- BN [F-43m], Cl migration by the interstitial mechanism, path: the lowest for long-range travel, charge +1: DFT-r2SCAN (remark: not checked against measurements) migration barrier 2.95 eV, migration volume (positive if pressure raises the barrier) -1.3 Å³, slope of the migration barrier with tensile biaxial strain in the (001) plane (minimum over orientations) -59 meV/%, slope of the migration barrier with tensile biaxial strain in the (001) plane (maximum over orientations) 114 meV/%, slope of the migration barrier with tensile strain under uniaxial stress along [110] (minimum over orientations) -123 meV/%, slope of the migration barrier with tensile strain under uniaxial stress along [110] (maximum over orientations) 197 meV/%
- scandium trialuminide (Al3Sc) [Pm-3m], vacancy-mediated Cu diffusion, substitutional on the Al site, paired with V_Al: optB86b-vdW on r²SCAN geometries (remark: not checked against measurements; activation energies built on it missed their lab check) migration barrier (in all three dimensions) 1.03 eV, top of the highest hop in which the guest moves (above the lowest guest-vacancy pair) 1.03 eV
- diffusion of the Ti self-interstitial along the (101) twin boundary in C54 TiSi2, a shortest, c longest: DFT-PBEsol (remark: not checked against measurements; a path might leave an antisite behind; may depend on the cell's width) migration barrier (along [010]) 1.25 eV, migration barrier in the easiest direction minus the bulk's -0.08 eV, migration barrier in the easiest direction minus the bulk's, plus the segregation energy -0.06 eV
- diffusion of the Si self-interstitial in bulk C11b WSi2: DFT-PBEsol (remark: not checked against measurements) migration barrier 0.43 eV
- Ta2AlC [P63/mmc], diffusion of interstitial Co: RPBE on r²SCAN geometries (remark: not checked against measurements) migration barrier (within the (001) plane) 0.70 eV, upper bound on the migration barrier (in all three dimensions) 6.17 eV, solution energy at the highest saddle (against bulk Co) 1.37 eV
- tantalum disilicide (TaSi2) [P6222], vacancy-mediated Ni diffusion, substitutional on the Ta site, paired with V_Ta: RPBE on r²SCAN geometries (remark: not checked against measurements; an upper bound; activation energies built on it missed their lab check) migration barrier (along [001]) 4.91 eV, upper bound on the migration barrier (in all three dimensions) 5.15 eV, top of the highest hop in which the guest moves (above the lowest guest-vacancy pair) 3.08 eV
- diffusion of the pair of substitutional Ge and a vacancy on Si sites along the Σ7 (321)[-111] symmetric tilt grain boundary in diamond-cubic Si, defect charge 0: DFT-PBEsol (remark: not checked against measurements) migration barrier (along [-111]) 2.40 eV, migration barrier (along [1-45]) 2.40 eV, migration barrier in the easiest direction minus the bulk's 2.06 eV, migration barrier in the easiest direction minus the bulk's, plus the segregation energy -0.62 eV
- diplatinum silicide (Pt2Si) [I4/mmm], Pt–vacancy pair on the Si sublattice: RPBE (remark: the same calculation in r2SCAN missed its lab check on diffusion in compounds; a lower path may exist) migration barrier (in the basal plane) 2.13 eV, activation energy of diffusion, formation plus migration (in the basal plane, stoichiometric crystal at 300 °C) 5.91 eV, migration barrier (along c) 2.33 eV, activation energy of diffusion, formation plus migration (along c, stoichiometric crystal at 300 °C) 6.12 eV
- Nb4N3 [I4/mmm], vacancy-mediated Cu diffusion, substitutional on the Nb site, paired with V_Nb: RPBE on r²SCAN geometries (remark: not checked against measurements; activation energies built on it missed their lab check) migration barrier (within the (001) plane) 3.31 eV, upper bound on the migration barrier (in all three dimensions) 3.64 eV, top of the highest hop in which the guest moves (above the lowest guest-vacancy pair) 0.85 eV
- alpha-titanium, Ti vacancy diffusion, path: a nearest-neighbour hop in the basal plane: RPBE migration barrier 0.60 eV
- Rh [Fm-3m], Pt migration by the vacancy mechanism, path: the lowest for long-range travel, on Rh's site, paired with a vacancy of Rh: DFT-PBEsol migration barrier 2.03 eV
- wurtzite aluminum nitride, diffusion of interstitial S, path: the lowest for long-range travel within one plane, charge -2: DFT-HSE06 (remark: depends on the cell's size; not checked against measurements) migration barrier 1.19 eV
- HfSiO4 [I41/amd], F migration by the vacancy mechanism, path: the lowest for long-range travel, on O's site, paired with a vacancy of O, charge +1: DFT-HSE06 (remark: not checked against measurements) migration barrier 4.31 eV
- monoclinic zirconium dioxide [P21/c], Ge–vacancy pair moving on the Zr sublattice, path: the lowest for long-range travel along one line, charge -4: DFT-r2SCAN (remark: not checked against measurements) migration barrier 2.60 eV
- HZO (HfZrO4) [Pc], diffusion of interstitial B, an ordered alloy, path: the lowest for long-range travel along one line, charge -1: DFT-HSE06 (remark: not checked against measurements) migration barrier 1.55 eV
- the Cu adatom on Al-terminated C2/m CuAl(110), ideal cut, lowest-energy termination, cell with β = 125°: DFT-r2SCAN (remark: this method missed its lab check on pure metals' adatoms; its lowest form is Cu on Al's site plus Al adatom; a lower path may exist; this ideal face wouldn't be stable in equilibrium) migration barrier (across [1-10]) 0.78 eV, activation energy of diffusion, formation plus migration (across [1-10], stoichiometric crystal at 300 °C) 1.02 eV, migration barrier counted from the lowest metastable state on its path (across [1-10]) 0.63 eV
- TiAlN2 [I41/amd], diffusion of interstitial Ni, atomically ordered alloy: optB86b-vdW on r²SCAN geometries (remark: not checked against measurements) migration barrier (along [100]) 1.23 eV, migration barrier (in all three dimensions) 1.26 eV, solution energy at the highest saddle (against bulk Ni) 7.19 eV
- the Al adatom on Ca-terminated I4/mmm Al4Ca(001), ideal cut, lowest-energy termination: DFT-PBEsol (remark: the same calculation in r2SCAN missed its lab check on pure metals' adatoms; this ideal face wouldn't be stable in equilibrium) migration barrier 0.36 eV, activation energy of diffusion, formation plus migration (stoichiometric crystal at 300 °C) 1.40 eV
- beta-silicon nitride, O–vacancy pair moving on the N sublattice, path: the lowest for long-range travel along one line, charge +2: DFT-HSE06 (remark: the pair may not be bound; not checked against measurements) migration barrier 5.04 eV
- Al adatom on a CsCl-type RuAl(110) surface terminated by both Al and Ru atoms, bulk-terminated surface: RPBE (remark: the same calculation in r2SCAN missed its lab check on pure metals' adatoms; uses lower magnetic states in which it wasn't relaxed) migration barrier (along [001]) 0.75 eV, activation energy of diffusion, formation plus migration (along [001], stoichiometric crystal at 300 °C) 1.14 eV, migration barrier (across [001]) 0.89 eV, activation energy of diffusion, formation plus migration (across [001], stoichiometric crystal at 300 °C) 1.28 eV
- hcp Ru [P63/mmc], In migration by the vacancy mechanism, path: the lowest for long-range travel, on Ru's site, paired with a vacancy of Ru: DFT-PBEsol migration barrier 2.66 eV
- adatom of tungsten on (111)-oriented b.c.c. tungsten, bulk-terminated surface: RPBE (remark: the same calculation in r2SCAN missed its lab check; this ideal face wouldn't be stable in equilibrium) migration barrier 2.41 eV, activation energy of diffusion, formation plus migration 2.56 eV
- diamond-cubic germanium, diffusion of interstitial Sn, path: the lowest for long-range travel, charge +2: DFT-HSE06 migration barrier 1.30 eV
- tungsten mononitride (WN) [Pm-3m], diffusion of interstitial Mn: RPBE on r²SCAN geometries (remark: not checked against measurements; a lower path may be missing) migration barrier (in all three dimensions) 5.41 eV, solution energy at the highest saddle (against bulk Mn) 5.63 eV